WNi3Zn2 (P4/mmm) by r2SCAN-L (remark: doubtful: it includes the strain energy of another functional's geometry) => formation energy per atom -0.14 eV/atom
In6Ga2Bi (C2/m) by HSE => calculated VBM–CBM gap 0.00 eV
SrCrNiP2(1 0 0) slab (I-4m2), 15.2-Å-thick slab by GGA-PBEsol (remark: doubtful) => surface energy per unit area 1.52 J m⁻²
TiAl3-type Pd3In, antimony atom occupying a palladium lattice site (Sb_Pd) (site 2 of 2), 1/24 substitution by HSE12s => electronic DOS in a window of about ±0.4 eV centered on the Fermi energy 0.285 states/eV per atom
chalcopyrite CuBS2, bismuth atom occupying a copper lattice site (Bi_Cu), 1/8 substitution by r²SCAN (remark: doubtful: the moment doesn't fit the electron count, so bands are partly filled on this k-mesh) => M_tot per cell 0.591 Bohr magnetons, max. atomic spin moment ms 0.104 Bohr magnetons
Y3PdZn3Ge2(10-10) slab (P-62m), 17.8-Å-thick slab by r2SCAN+D3(BJ) => surface energy per unit area 1.67 J m⁻²
HfZrCl4Br4 (P2) by PET-MAD-S 1.6+D3(BJ) (machine-learned potential) => formation energy per atom -1.99 eV/atom
CsGeO6I (P312), neutral fluorine in an interstitial position (F_i), 27 atoms/cell by GGA-PBEsol => calculated maximum gap around the Fermi energy 2.395 eV, calculated gap between the highest occupied and lowest unoccupied levels 0.000 eV
TiGaAl (I4_1/amd) by r²SCAN => atomic volume 15.6 Å^3/atom
HfGe2SiO8 (C2/m) by DFT-LDA => calculated maximum gap around the Fermi energy 2.175 eV, calculated gap between the highest occupied and lowest unoccupied levels 2.175 eV
MnSn(10-10) slab (P6/mmm), 12.3-Å-thick slab by PET-OMat-S (machine-learned potential) => surface energy per unit area 1.03 J m⁻²
2H-tungsten diselenide, lithium atom occupying a tungsten lattice site (Li_W), 1/18 substitution by DSH => calculated maximum gap around the Fermi energy 0.495 eV, max. atomic spin moment ms 0.130 Bohr magnetons; vs experimental value: WSe2 (P63/mmc): band gap 1.2 eV (n-type)